{"formula": "Co(0001) with a terrace Br density of 1.2 per nm²", "case": "etch step *Co + *Br → CoBr(g) (the Co is an adatom, and takes Br from the terrace), simulation cell with a 0.84 nm² cross-section parallel to the surface", "xc": "RPBE//r2SCAN+rVV10", "remark": "not checked against measurements; the open-shell product is less sure; the product is barely a minimum", "E_des(product) [eV]": 2.66}
{"formula": "the gas-phase oxidative addition Ir(CH2CHCH2)(CO)2 + HCl → IrH(CH2CHCH2)Cl(CO)2", "xc": "ωB97X-D3(BJ)", "Hirshfeld partial charge on the Ir atom of the first reactant [e]": 0.00, "d(Cl–H) of the reacting bond in the second reactant [Å]": 1.28, "Mayer bond order in reactant 2 of the Cl–H bond involved in the reaction": 0.99, "Hirshfeld charge on Cl in the second reactant [e]": -0.13}
{"formula": "Ge (Fd-3m) doped with 1.85 at.% substitutional As (8.1×10²⁰ cm⁻³)", "case": "periodic neutral impurities, r2SCAN lattice of the undoped host, spin-orbit coupling neglected, conduction band minimum taken at the L point", "xc": "DFT-r2SCAN", "remark": "the same calculation in HSE06 missed its lab check; the sampled k-points may miss some valleys", "m*_e,opt [m_e]": 0.180, "unscreened plasma frequency [eV]": 2.49}
{"formula": "the gas-phase dissociation GaMe(O2CH)⁻ → Ga(O2CH) + CH3⁻", "xc": "ωB97M-V//ωB97X-D3(BJ)", "remark": "not checked against measurements", "E_diss at 0 K [eV]": 2.61}
{"formula": "amorphous Ta₂O₅ film surface with an areal OH density of 4.7/nm²", "case": "reaction pyridine → C5H5N(H)* (in which the surface's O-H bond parts, with what it took from the surface in brackets), 10 Pa gas pressure, 1.27 nm² cell", "xc": "transition-state theory on rev-vdW-DF2//r2SCAN+rVV10", "remark": "this method missed its lab check on sticking probabilities; from a constrained structure, not a true saddle; one patch of a glass that a learned potential made; the product isn't quite the equation's; the slab has a lower form; with estimated vibrations", "log10(k_−1/s⁻¹) for the reverse step at 250 °C": 12.3}
{"formula": "hydroxylated m-ZrO₂(1̄11), bridging OH coverage 4.5 nm⁻²", "case": "reaction O-[C4H12NSi]* + Hf(NMe2)4 → O-Hf(NMe2)3* + [C4H12NSi]NMe2* (Hf(NMe2)4 = tetrakis(dimethylamido)hafnium) at a full inhibitor layer of bis(dimethylamino)dimethylsilane (bound by SiMe2(NMe2)2 + H* → SiC4H12N* + C2H7N; 2.3 per nm²), 10 Pa gas pressure, 1.33 nm² cell", "xc": "transition-state theory on optB88-vdW//r2SCAN+rVV10", "remark": "not checked against measurements; from a constrained structure, not a true saddle; the final products' energy is unknown; the reference layer relaxed to a lower form; with estimated vibrations", "log10 of the net rate per site in s⁻¹ at 150 °C, ignoring competing reactions": -47.6, "log10 of the net rate per site in s⁻¹ at 250 °C, ignoring competing reactions": -40.1, "log10 of the net rate per site in s⁻¹ at 350 °C, ignoring competing reactions": -35.0}
{"formula": "bixbyite In2O3", "sg": "Ia-3", "case": "vacancy of In next to a vacancy of O, charge 0, spin 1/2, on the In site with 6 O at a mean 2.19 Å, about C1 symmetry, nucleus: O with 3 In at 2.11 to 2.13 Å, 2.99 Å from the atom with the most spin", "xc": "DFT-HSE06", "remark": "this charge is never the stable one", "isotropic hyperfine interaction with the oxygen-17 nucleus [MHz]": -5.01, "anisotropic part b of the ¹⁷O hyperfine interaction (A∥ = a_iso + 2b) [MHz]": -4.69, "¹⁷O quadrupole coupling constant [MHz]": 3.41, "EFG asymmetry parameter η": 0.13, "net unpaired spin inside the atomic Voronoi polyhedron [electrons]": 0.024, "s-orbital spin population in the atom's PAW sphere [electrons]": 0.001}
{"formula": "ordered In₀.₁₂₅Al₀.₈₇₅N", "sg": "Cm", "case": "Zn substitutional on In, ordered alloy, chemical potentials referenced to the elemental phases", "xc": "r2SCAN with HSE06 band edges", "remark": "not checked against measurements", "defect formation energy at mid-gap [eV]": -0.01, "favoured charge state with the Fermi energy at the middle of the band gap [e]": -1}
{"formula": "free-standing (110) slab of tetragonal (P42/nmc) Hf₀.₅Zr₀.₅O₂ with 8 cation layers", "case": "pristine surface, alternating planes of hafnium and zirconium, indexed using lattice parameters 3.6, 3.6 and 5.2 Å", "xc": "HSE06 on r2SCAN+rVV10 geometries", "remark": "not checked against measurements", "E_rel of the parent crystal (reference: bulk monoclinic P21/c) [meV per cation]": 124.8}
{"formula": "beryllium–molybdenum neutral-atom pair in isolation", "case": "lowest electronic state found, relative to the separated-atom limit", "xc": "scalar-relativistic CCSD(T)", "remark": "not checked against measurements", "pair potential V(r) at r = 1.4 Å [eV]": 6.345, "pair potential V(r) at r = 1.5 Å [eV]": 4.367, "pair potential V(r) at r = 1.6 Å [eV]": 3.052, "pair potential V(r) at r = 1.8 Å [eV]": 1.242, "pair potential V(r) at r = 2 Å [eV]": 0.098, "pair potential V(r) at r = 2.2 Å [eV]": -0.465}
{"formula": "HfOsSi", "sg": "P6̄2m", "case": "r²SCAN geometry", "xc": "PBEsol + Boltzmann transport with a constant mean free path", "remark": "the same calculation in r2SCAN missed its lab check; a component's sign depends on the scattering that is assumed; so anisotropic that a polycrystal's value can lie far from the mean", "initial slope dρ_H/dB of the ordinary Hall resistivity for B ∥ a at 295 K (negative if electron-like) [×10⁻¹⁰ m³/C]": -2.35, "weak-field ordinary Hall constant at 295 K for a c-axis field (positive if hole-like) [×10⁻¹⁰ m³/C]": -11.4, "ordinary Hall effect (OHE) coefficient averaged over orientations at 295 K (weak field, negative for electrons) [×10⁻¹⁰ m³/C]": -5.36}
{"formula": "α-quartz SiO2", "sg": "P3221", "case": "As on Si's site, charge 0, spin 1/2, about C2 symmetry, nucleus: O with 1 Si at 1.62 Å and 1 As at 1.82 Å, 1.82 Å from the atom with the most spin, mean of 2 alike", "xc": "DFT-HSE06", "remark": "this charge is never the stable one", "isotropic hyperfine interaction with the oxygen-17 nucleus [MHz]": -128, "anisotropic part b of the ¹⁷O hyperfine interaction (A∥ = a_iso + 2b) [MHz]": -39.9, "¹⁷O quadrupole coupling constant [MHz]": -6.04, "EFG asymmetry parameter η": 0.66, "net unpaired spin inside the atomic Voronoi polyhedron [electrons]": 0.230, "s-orbital spin population in the atom's PAW sphere [electrons]": 0.015}
{"formula": "gas-phase dissociation Ta(NtBu)(NH2)3⁺ → Ta(NH2)3 + NtBu⁺ (rearranged)", "xc": "ωB97M-V//ωB97X-D3(BJ)", "remark": "not checked against measurements", "E_diss at 0 K [eV]": 4.37}
{"formula": "F⁻-assisted hydrolysis of the Si–Si bond in the silicon cluster model Si(SiH₃)(OH)₂-SiH₃ in aqueous solution", "case": "3 added explicit waters, c(etchant) = 1 mol/L, along the associative path", "xc": "DLPNO-CCSD(T)/CBS//B3LYP-D4 plus ωB97M-V/SMD solvation", "remark": "this method missed its lab check", "ΔG‡ at 25 °C (maximum rise in G from the reactants or any prior minimum) [kJ/mol]": 77.8, "log10 of the reaction rate per bond in 1/s from the Eyring equation at 25 °C with 1 M etchant": -0.8}
{"formula": "Sc-doped rocksalt AlN with 29.2% of the cation sites substituted", "case": "fully relaxed Al₃₄Sc₁₄N₄₈ supercell, one special quasi-random structure", "xc": "r2SCAN+rVV10", "effective CN of Al": 5.9, "average length of bonds to Al [Å]": 2.060, "effective CN of Sc": 5.9, "average length of bonds to Sc [Å]": 2.158, "effective CN of N": 5.8, "average length of bonds to N [Å]": 2.084}
{"formula": "the aqueous conversion of C4H3O4⁻ (singlet, protonated at carboxyl O) to C4H3O4⁻ (singlet, closed by a hydrogen bond from an acidic OH to another of its oxygens, protonated at carboxyl O)", "case": "ligand, in any protonation state: maleate", "xc": "LC-ωPBE-D3(BJ)/SMD//B3LYP-D4 with no outer waters", "remark": "not checked against measurements", "standard ΔG at 25 °C [kJ/mol]": -25.5}
{"formula": "the aqueous cleavage of the Hf-O bond of Hf(OH)3-OHf(OH)3 (a cluster model of HfO2) by H2O2 (keeping its O-O bond)", "case": "3 further explicit waters, etchant at 1 mol/L, a path on which the metal first binds the new group", "xc": "LC-ωPBE-D3(BJ)/SMD//B3LYP-D4", "remark": "this method missed its lab check; includes the metal's uptake of water; the metal may hold too few waters; forms with a further bridge, which can be much lower, were left out", "free energy of the pre-reaction complex with respect to the isolated reactants at 25 °C [kJ/mol]": -51.2, "G(TS1) − G(separated reactants) for Hf–O formation at 25 °C [kJ/mol]": -40.2, "ΔG(INT1) at 25 °C relative to separated reactants (scissile bond intact, incoming non-water ligand coordinated to the metal) [kJ/mol]": -73.0, "Gibbs free energy change from the isolated reactants to the second transition state (hydrogen transfer) at 25 °C [kJ/mol]": -74.5, "Gibbs energy of the 2nd intermediate with respect to the infinitely separated reactants at 25 °C (bond retained, new group other than water coordinated to the metal) [kJ/mol]": -79.0, "ΔG‡(TS3) relative to separated reactants (Hf–O formation + 2 H transfers, 25 °C) [kJ/mol]": -58.4}
{"formula": "Ge(100)-(2×1):H with one H per dimer atom", "case": "etch step (*Ge)2(*GeH)GeH + HF(g) → (*Ge)2GeHF + *GeH2 (HF breaking the Ge-Ge dimer bond), computational cell spanning 1.28 nm² in the surface plane", "xc": "transition-state theory on HSE06-D3(BJ)//r2SCAN+rVV10", "remark": "r2SCAN+rVV10 missed its lab check on barriers", "base-10 logarithm of the reaction rate in s⁻¹ per unoccupied site, starting from the gaseous reactant at 1 Torr and 25 °C": -18.3, "base-10 logarithm of the reaction rate in s⁻¹ per unoccupied site, starting from the gaseous reactant at 1 Torr and 250 °C": -9.0, "base-10 logarithm of the reaction rate in s⁻¹ per unoccupied site, starting from the gaseous reactant at 1 Torr and 600 °C": -3.9, "log10 of the forward rate constant (s⁻¹) at 25 °C, starting from the adsorbed reactant": -11.8}
{"formula": "gas-phase reaction ZrEt → Zr + Et", "xc": "a collision-limit estimate on ωB97M-V//PBE0-D3(BJ)", "remark": "not checked against measurements; a ground state's spin is unsure; spin-orbit coupling is treated only roughly", "log10(k∞,max/s⁻¹) at 200 °C": -8.2, "log10(k∞,max/s⁻¹) at 300 °C": -3.9, "log10(k∞,max/s⁻¹) at 400 °C": -0.9}
{"formula": "MgO", "sg": "Fm-3m", "case": "Cr on Mg's site, with the pure elements as reservoirs", "xc": "rev-vdW-DF2 with HSE06 band edges", "remark": "not checked against measurements", "defect formation energy at mid-gap [eV]": 2.05, "favoured charge state with the Fermi energy at the middle of the band gap [e]": 1}
{"formula": "H₂ on O-terminated TiN(111), with a full O layer occupying the next N layer's sites", "case": "associative (non-dissociative) adsorption at 1.08 nm⁻²", "xc": "vdW-DF2", "remark": "not checked against measurements; an idealized termination", "adsorbate binding energy E_b (more negative = stronger binding) [eV]": -0.06}
{"formula": "MoN", "sg": "Pnma", "case": "vacancy-assisted Ag migration, Mo-site substitution plus Mo vacancy, b < c < a cell convention", "xc": "DFT-r2SCAN", "remark": "a structure wasn't relaxed in its final electronic state", "Q_Bader(Ag), lowest-energy state [e]": 0.59, "magnetic moment of Ag in the lowest-energy state [Bohr magnetons]": 0.0, "relaxation volume in the lowest-energy state [Å³]": 0.2, "closest Ag-N contact in the lowest-energy structure [Å]": 2.15, "closest Ag-Mo contact in the lowest-energy structure [Å]": 2.71}
{"formula": "NiSi₂", "sg": "Fm3̄m", "case": "carbon atoms inserted at random interstitial positions, concentration of 2.9 per 100 host sites", "xc": "DFT-PBEsol", "remark": "many defects may have changed form on relaxing", "mass per unit volume [g/cm3]": 4.80, "volumetric strain with respect to the ideal crystal with an equal number of sites (error bar of at least 0.5 percentage points) [%]": 2.3}
{"formula": "diamond cubic Si", "sg": "Fd-3m", "case": "Sn on Si's site next to Zn on Si's site, charge -1, spin 1/2, about C3v symmetry, nucleus: Si with 4 Si at 2.35 to 2.36 Å, 5.99 Å from the atom with the most spin, mean of 3 alike", "xc": "DD-PBE0 on HSE06 geometries", "remark": "the isotropic part lacks core polarization", "²⁹Si isotropic hf coupling (A_xx + A_yy + A_zz)/3 [MHz]": -8.09, "silicon-29 dipolar hyperfine coupling constant (A∥ − A_iso)/2 [MHz]": -1.74}